compound	space group	theory	result
CuPd4Co	#123	DFT-r2SCAN	colour CIELAB (L*) 86; colour CIELAB (a*) -1; colour CIELAB (b*) 6; colour CIELAB (C*) 6
Mg2YGeN	#123	DFT-r2SCAN	mean Bader charge (Y) 1.72 e; mean Bader charge (Mg) 1.62 e; mean Bader charge (Ge) -2.56 e; mean Bader charge (N) -2.41 e
Sr2RbF6	#69	DFT-r2SCAN	field gradient Vzz (Rb) -6.99 ×10²¹ V/m²; field gradient's asymmetry (Rb) 0.31; quadrupole coupling size (Rb) 22.6 MHz; highest NQR line (Rb) 11.5 MHz; field gradient Vzz (Sr) 2.21 ×10²¹ V/m²; field gradient's asymmetry (Sr) 0.97
Y4InAl3	P4/mmm	DFT-r2SCAN	width of hyperbolic range 0.00 eV; mean interband ε2 from 800 to 2500 nm 25
Zr8C2O	C2/m	DFT-r2SCAN	mean Bader charge (Zr) 0.75 e; mean Bader charge (C) -2.26 e; mean Bader charge (O) -1.51 e
Zn2GeSiN4	#121	r2SCAN + spin-orbit coupling	valence spin splitting 0.00 meV; conduction spin splitting 0.00 meV
manganese monogermanide (MnGe)	#194	DFT-r2SCAN	mean Bader charge (Mn) 0.60 e; mean Bader charge (Ge) -0.60 e
Al2CuLa3O9	#164	DFT-r2SCAN	electrons per atom (filled shells, Al 3p) 0.6; band centre from the valence band top (filled shells, Al 3p) -4.29 eV; electrons per atom (filled shells, O 2p) 5.0; band centre from the valence band top (filled shells, O 2p) -2.49 eV
osmium oxide tetrafluoride (OsOF4)	#19	r2SCAN+rVV10	distance to the next valence band 0.00 eV
calcite (calcium carbonate)	-	r2SCAN shifted to the HSE06 gap	onset of direct absorption at 1 per μm 7.60 eV; calculated onset above band gap 0.47 eV; onset of direct absorption at 10 per μm 7.66 eV; direct absorption at 589 nm 0.00 per μm; efficiency of an ideal solar cell 0.5 μm thick by direct absorption 0.0 %
FeMgAgLaO6	#7	r2SCAN+U	field gradient Vzz (Mg) -0.78 ×10²¹ V/m²; field gradient's asymmetry (Mg) 0.57; quadrupole coupling size (Mg) 3.77 MHz; highest NQR line (Mg) 1.07 MHz; field gradient Vzz (Fe) -5.09 ×10²¹ V/m²; field gradient's asymmetry (Fe) 0.19
Sr2ZnSnO5	Cmc21	r2SCAN + spin-orbit coupling	r2SCAN gap with the coupling 2.36 eV
Y3PdGa12	P4/mmm	DFT-r2SCAN	nearest neighbours (Ga–Ga) 2.74 Å; nearest neighbours (Pd–Ga) 2.74 Å; nearest neighbours (Y–Ga) 2.96 Å
Sc2Ag4In	R-3m	DFT-r2SCAN	quadrupole coupling size (In) 182 MHz; highest NQR line (In) 30.3 MHz
Al2Se2S	C2/m	r2SCAN+rVV10	formation energy -1.0 eV/atom
Mg23Ce6As	#225	DFT-r2SCAN	permittivity at 633 nm (ε1) -7.2; permittivity at 633 nm (ε2) 17